DFT results

* FePt$_{3}$Ni$_{4}$ in Immm, no. 71: PET-OMat-S (machine-learned potential) (remark: without LO-TO splitting) top zone-centre optical mode 244 1/cm